DFT results

PBE0-D3(BJ)//ωB97X-D3(BJ) gives the gas-phase dissociation TiCl3(NHMe) → TiCl2(NHMe) + Cl (remark: not checked against measurements) a bond dissociation energy D_0 of 4.04 eV.

ωB97M-V//ωB97X-D3(BJ) gives the gas-phase dissociation InMe(OEt) → InMe + OEt (remark: not checked against measurements; a structure keeps a stray imaginary mode) a bond dissociation energy D_0 of 1.77 eV.